DFT results

formula & space group & system & method & result \\
\hline
monoclinic Ag$_2$CO$_3$ & P2$_1$/m, #11 & -1% uniaxial strain along [001] & GW (G0W0 from HSE06) & calculated minimum direct band gap 3.547 eV \\
orthorhombic Ge$_2$Si$_{11}$C & Imm2, #44 & at 12 GPa & r²SCAN & mean atomic volume 17.1 Å³/atom \\